Simulation summary

| crystal | space group | functional | formation enthalpy [eV per atom] |
|---|---|---|---|
| Cs2CaScI6 | P63/mmc | r²SCAN+rVV10 | -1.66 |